crystal, space group, system, theory, volumetric strain [%]
trigonal ordered Ga0.875Al0.125Se0.625S0.375, P3m1, external pressure of 3 GPa, HSE06+D3, -8.567
Co7Ni2Cu, P3m1, at 12 GPa, GGA-PBEsol, -4.581
rhombohedral BaNiCl6, R-3m, external pressure of 4 GPa, r²SCAN, -10.18
tetragonal CdSn3O4, I4mm, external pressure of 6 GPa, HSE06+D3, -10.04
TiRe2S4Se2, P3m1, at 2 GPa, r²SCAN+D3(BJ), -4.142
rhombohedral C4F6, R-3m, external pressure of 6 GPa, HSE06+D3, -23.67
tetragonal Fe4Pt4Ni, I4/mmm, external pressure of 16 GPa, GGA-PBEsol, -5.990
rhombohedral RuCoSi4, R-3m, external pressure of 10 GPa, r²SCAN, -4.586
trigonal W2CrSe4Te2, P3m1, external pressure of 4 GPa, r²SCAN+rVV10, -7.477
tetragonal TiMo5Ge2, P-4m2, external pressure of 12 GPa, r²SCAN, -4.540
Pt3Ni3GeSi2, I-4m2, at 2 GPa, r²SCAN, -1.004
trigonal In3NAs2, P3m1, external pressure of 4 GPa, r²SCAN, -5.072